Computed values

Q: What does r2SCAN+rVV10 on r2SCAN geometries give for the recoil ejection of H from the surface of amorphous SiO2 with 4.1 Si-CH3 per nm² (kick along the outward normal to the H atom, which has 1 H-C bond to the surface and is outermost, 1.45 nm² cell at 0 K) (remark: not checked against measurements; a learned potential made the glass)?
A: The ΔE for removal of neutral H to infinity (all atoms frozen) is 4.82 eV.

Q: What does rev-vdW-DF2//r2SCAN+rVV10 give for NH2 adsorbate on the (110) face of chlorinated rutile TiO2, 2.6 terminal Cl/nm² and 2.6 bridging Cl/nm² (coverage 0.87 per nm², intact) (remark: not checked against measurements; depends on the slab's thickness)?
A: The ΔE_ads (negative means binding) is -1.47 eV.

Q: What does LDA give for layered hexagonal (held flat) Al0.75Sc0.25N with Mg on 12.5% of the cation sites and compensating vacancies on 4.17% of the N sites (stress-free, one quasi-random Al30Sc12Mg6N46 cell) (remark: not checked against measurements)?
A: The E − E_wz is 5.2 meV per formula unit.

Task: estimate the r2SCAN result for monoclinic (P21/c) HfO2 with Gd on 6.25% and Ti on 3.12% of cation sites and compensating vacancies on 1.56% of O sites (stress-free, one quasi-random Hf29Gd2TiO63 cell) (remark: not checked against measurements).
Answer: pseudocubic short-axis length 5.145 Å, intermediate pseudocubic lattice parameter 5.195 Å and maximum pseudocubic lattice parameter 5.304 Å

Task: estimate the PBE0-D3(BJ) result for the gas-phase reaction Cu(iPr-amd) → CuH + CH3CH(CH3)NC(CH3)NC(CH3)CH3 (iPr-amd: N,N'-diisopropylacetamidinate) (remark: the same calculation in ωB97M-V missed its lab check on main-group barriers; the saddle lies below the separated products).
Answer: activation enthalpy of an individual reaction step at 298 K 56.9 kJ/mol and activation entropy at 298 K and 1 bar (one step) -17 J/(mol K)

Q: What does PBE0-D3(BJ)//ωB97X-D3(BJ) give for the gas-phase dissociative electron attachment e⁻ + Ti(CH2SiMe3)Cl3 → TiCl3 + CH2SiMe3⁻ (remark: not checked against measurements)?
A: The 0 K thermochemical limit for the reaction is 1.63 eV.

Task: estimate the ωB97M-V//ωB97X-D3(BJ) result for gaseous ZrCp(NH2)⁻ (doublet, anion of: amido(cyclopentadienyl)zirconium) (remark: a ground state's spin is unsure).
Answer: electronic spin-state splitting E_quartet − E_doublet 0.19 eV

Q: What does HSE06 on r2SCAN geometries give for an O atom (bonded to 3 In and 1 Zn; 2.69 Å from the defect) at an O vacancy holding one H (charge +1; as H on metal; the missing O was bonded to 2 In and 1 Zn; nearest metals In at 2.1 Å, In at 2.1 Å, Zn at 2.3 Å, Ga at 2.9 Å and Zn at 3.1 Å) in amorphous InGaZnO4 (a-InGaZnO4) (remark: such values missed their lab check; a learned potential made the glass; the structure isn't a minimum in HSE06)?
A: The NQCC C_Q for ¹⁷O is -3.02 MHz.

Q: What does transition-state theory on rev-vdW-DF2//r2SCAN+rVV10 give for the reaction Ru(cymene)(chd) → C16H21Ru* + H* (by C-H scission; Ru(cymene)(chd) = (1,3-cyclohexadiene)(p-cymene)ruthenium) at a full inhibitor layer of acetic acid (bound by AcOH → C2H3O2* + ½ H2; 7.6 per nm²) on pristine Ru(0001) (1.57 nm² cell, gas at 10 Pa) (remark: not checked against measurements; from a constrained structure, not a true saddle; the inhibitors move aside, over an unknown barrier; with estimated vibrations)?
A: The base-10 logarithm of the unimolecular rate constant from the adsorbed state in s⁻¹ at 250 °C is -31.3.

Task: estimate the HSE06-D3(BJ)//r2SCAN+rVV10 result for the reaction Sc* + F* + C2H6(g) → Sc(C2H5)* + HF(g) at a top Sc atom (originally bonded to 5 F) on ScF3(100) at its fivefold site (1.62 nm² cell) (remark: not checked against measurements).
Answer: ligand uptake energy (negative = exothermic) 2.89 eV

Task: estimate the r2SCAN result for a Zn atom (bonded to 4 O; 3.56 Å from the defect) at an O vacancy holding two H (charge 0; as two H on metals; the missing O was bonded to 4 Zn; nearest metals Zn at 1.9 Å, Zn at 2.0 Å, Zn at 2.1 Å, Zn at 2.1 Å and Zn at 3.7 Å) in amorphous InGaZnO_x (In/Ga/Zn molar ratio 1/1/4) (remark: not checked against measurements; a learned potential made the glass; includes a lasting rearrangement of the glass; with the core hole its sign may differ).
Answer: initial-state Zn 1s core-level shift (CLS) from the mean Zn binding energy in the defect-free film 0.01 eV and Zn 1s BE shift (initial state only, same atom, defective minus pristine) 0.22 eV

Q: What does optB88-vdW//rev-vdW-DF2 give for CCHCHCHCCCH2CO* → CH2CCCHCHCHC* + CO* on Rh(211) (remark: not checked against measurements)?
A: The reaction energy with each species adsorbed separately is -0.95 eV.

Q: What does r2SCAN+rVV10 give for the reaction [C5H14NSi]* + InMe3 → Me* + [C5H14NSi]InMe2* (InMe3 = trimethylindium) at a full inhibitor layer of (dimethylamino)trimethylsilane (bound by SiMe3(NMe2) → SiC5H14N* + ½ H2; 2.0 per nm²) on pristine Mo(110) (1.54 nm² cell) (remark: not checked against measurements; from a constrained structure, not a true saddle)?
A: The transition-state level, with the zero of energy at the separated reactants is 0.25 eV and the reaction barrier from the adsorbed state is 0.76 eV.

Task: estimate the DD-r2SCAN result for the N_O defect in monoclinic hafnium dioxide (on the O site with 3 Hf neighbours at a mean 2.08 Å, net spin 1 μB at charge +2 and 0 μB at charge +1, in a metastable form at charge +1) (remark: it has rearranged away from the named sites; one charge is never the lowest (negative U); such values missed their lab check).
Answer: Franck–Condon relaxation energy in charge state +2 after a vertical transition from charge state +1 1.75 eV, Huang–Rhys factor in charge state +2, starting from the geometry of charge state +1 67, ħω_eff, charge state q = +2, along the +2/+1 configuration coordinate 23 meV, Franck–Condon relaxation energy in charge state +1 after a vertical transition from charge state +2 1.37 eV, Huang–Rhys factor in charge state +1, starting from the geometry of charge state +2 48 and ħω_eff, charge state q = +1, along the +2/+1 configuration coordinate 24 meV

Task: estimate the PBEsol result for tetragonal (P42/nmc) Hf0.5Zr0.5O2 with Zn on 3.12% of the cation sites and compensating vacancies on 1.56% of the O sites (clamped to the polar phase's (001) plane at +2% biaxial strain, in its own lowest orientation, one quasi-random Zr16Hf15ZnO63 cell) (remark: not checked against measurements; the tetragonal cell is distorted, and is tetragonal only on average).
Answer: pseudocubic short-axis length 5.058 Å, intermediate pseudocubic lattice parameter 5.133 Å and maximum pseudocubic lattice parameter 5.341 Å

Q: What does rev-vdW-DF2//r2SCAN+rVV10 give for the reaction Si-H* + Si(nPr)Cl3 → Si-Si(nPr)Cl2* + HCl (ligand exchange on a hydrogen-ended surface) on Si(100)-(2×1) with H-Si-Si-H surface dimers (1.18 nm² cell) (remark: not checked against measurements)?
A: The adsorption energy of the reactant before it reacts (negative values mean binding) is -0.39 eV, the reaction energy with both reactants and products at infinite separation is 0.40 eV, the reaction energy ΔE, separated reactants → adsorbed products (before desorption) is 0.18 eV and the desorption energy of the gas-phase product is 0.22 eV.

Task: estimate the dielectric-dependent range-separated hybrid r2SCAN result for the in-layer Fe interstitial defect in free-standing ML 2H-WS2 (remark: the same atoms are lower as another defect; one charge is never the lowest in HSE06 (negative U); such values missed their lab check).
Answer: (+/0) donor level above the valence band 1.54 eV, (+/0) donor level below the conduction band 1.39 eV, Fermi-level position of the +1/0 charge-state transition, with the vacuum level as zero -4.89 eV, (0/−) acceptor level above the valence band 1.76 eV, (0/−) acceptor level below the conduction band 1.16 eV and Fermi-level position of the 0/-1 charge-state transition, with the vacuum level as zero -4.67 eV

Q: What does scalar-relativistic r2SCAN give for a neutral Rh atom interacting with a neutral Pt atom in vacuum (lowest electronic state found, spin-unrestricted)?
A: The 2M_S at R = 1.6 Å is 3, the 2M_S at R = 1.8 Å is 3, the 2M_S at R = 2 Å is 3 and the 2M_S at R = 2.2 Å is 3.

Q: What does CCSD(T)//ωB97X-D3(BJ) give for the gas-phase dissociation SiEt2Cl2 → SiEtCl2 + C2H5 (remark: not checked against measurements)?
A: The BDE at 0 K is 3.85 eV.

Task: estimate the ωB97M-V//r2SCAN+rVV10 result for the reaction O-H* + RuCpEt(CO)2 → O-Ru(C5H5)(CO)2* + C2H6 (RuCpEt(CO)2 = dicarbonyl(cyclopentadienyl)(ethyl)ruthenium) on hydroxylated monoclinic ZrO2 (-111) surface with a bridging OH density of 4.5 nm⁻² (1.33 nm² cell) (remark: r2SCAN+rVV10 missed its lab check on barriers; the saddle may be that of another motion).
Answer: reaction barrier from the adsorbed state 1.76 eV and transition-state level, with the zero of energy at the separated reactants 0.80 eV

Q: What does r2SCAN give for an O atom (bonded to 3 In; 2.76 Å from the defect) at an O vacancy holding two H (charge +2; as one H on metal and a hydroxyl; the missing O was bonded to 4 In; nearest metals In at 2.1 Å, In at 2.2 Å, In at 2.3 Å, In at 2.7 Å and In at 3.6 Å) in amorphous InGaZnO_x (In/Ga/Zn molar ratio 4/1/1) (remark: not checked against measurements; a learned potential made the glass; includes a lasting rearrangement of the glass; without the cell's charged background, about 0.2 eV higher per unit of positive charge; with the core hole its sign may differ)?
A: The initial-state O 1s core-level shift (CLS) from the mean O binding energy in the defect-free film is -0.35 eV and the O 1s BE shift (initial state only, same atom, defective minus pristine) is 0.06 eV.

Task: estimate the r2SCAN+rVV10 result for a rearranged surface-fluorinated wz-ZnO(10-10) slab bearing F, with a further 2 F substituted for each of 2.2 O atoms per nm² (1.34 nm² cell) (remark: a rebuilt layer, which a real surface needn't reach).
Answer: mean QTAIM (Bader) atomic charge in the starting surface, surface Zn subsequently bonded to 1 added F 1.34 e, mean atoms-in-molecules (AIM) Bader charge after the modification for surface Zn having 1 added F in its coordination shell 1.39 e, mean bond distance ⟨r⟩ before surface treatment for the surviving backbonds to F and O of a surface Zn atom to which the treatment attaches 1 new F 1.964 Å and mean bond length of the unbroken Zn–F and Zn–O backbonds after surface modification (surface Zn bound to 1 of the added F atoms) 1.993 Å

Q: What does detailed balance with unit sticking on optB88-vdW//rev-vdW-DF2 give for H2 on Si-terminated h-MoSi2(10-11) (remark: the same calculation in rev-vdW-DF2 missed its lab check on binding energies)?
A: The log10 of the desorption rate constant in s⁻¹ at 200 °C is 11.2, the log10 of the desorption rate constant in s⁻¹ at 300 °C is 11.1 and the log10 of the desorption rate constant in s⁻¹ at 400 °C is 11.1.

Q: What does PBEsol give for monoclinic (P21/c) Hf0.5Zr0.5O2 with Si on 6.25% of the cation sites (clamped to the polar phase's (001) plane at 0% biaxial strain, in its own lowest orientation, one quasi-random Hf15Zr15Si2O64 cell) (remark: not checked against measurements; the monoclinic phase is strongly distorted)?
A: The computed energy band gap (counting any defect levels) is 3.89 eV.